Computed values

Formula  Symmetry  Theory  Modulus of rigidity (G) [GPa]  Young modulus [GPa]  Poisson's ratio  Calculated density [g/cm^3]  Bulk modulus [GPa]  Universal anisotropy factor A<sub>U</sub>  experimental value
cotunnite-type lead bromide  -  r2SCAN+rVV10  9.8  26.3  0.34  6.73  26.5  2.7  density 6.66 g/cm³ (298 K)
SrMg(SO4)2  R-3  r2SCAN meta-GGA  41.4  102  0.23  3.58  62.3  0.45  -
cubic CaCr<sub>2</sub>Al<sub>20</sub>  Fd-3m  r2SCAN meta-GGA  54.4  135  0.24  3.05  87.6  0.05  -
tetragonal BaPtSnGe<sub>2</sub>  I4mm  r2SCAN meta-GGA  37.7  97.5  0.29  8.42  79.1  0.02  -
cubic CaPt<sub>2</sub>In<sub>3</sub>  Pn-3m  r2SCAN meta-GGA  18.3  51.1  0.40  9.24  83.9  0.98  -
rhombohedral Y<sub>8</sub>SbP<sub>3</sub>Te<sub>4</sub>  R-3m  r2SCAN+rVV10  47.5  118  0.24  5.60  74.5  0.85  -
monoclinic AgTi<sub>4</sub>S<sub>8</sub>  C2/m  r2SCAN meta-GGA  24.8  63.1  0.27  3.56  39.2  4.5  -
tetragonal HfTiMnIn  P4mm  r2SCAN meta-GGA  49.5  126  0.28  9.07  93.1  0.26  -
vacancy-ordered double perovskite potassium hexachlorotitanate  Fm-3m  r2SCAN+rVV10  10.7  27.4  0.28  2.48  20.8  0.67  density 2.4 g/cm³ (298 K)
orthorhombic Sc<sub>6</sub>Ir<sub>5</sub>  Immm  r2SCAN meta-GGA  65.3  171  0.31  10.4  149  0.12  -
orthorhombic PtCu<sub>2</sub>Au  Cmmm  r2SCAN meta-GGA  58.6  159  0.36  15.5  187  1.5  -
1T-tantalum carbosulfide  -  r2SCAN+rVV10  51.7  127  0.23  9.08  59.0  5.5  -